Computed values

* orthorhombic Sr2MnAs2 (Ibam): r2SCAN + spin-orbit coupling orbital moment μ_L of Mn for spins parallel to [1 −0.20 0] 0.016 Bohr magnetons, orbital moment μ_L of Mn for spins parallel to [0.73 1 0] 0.016 Bohr magnetons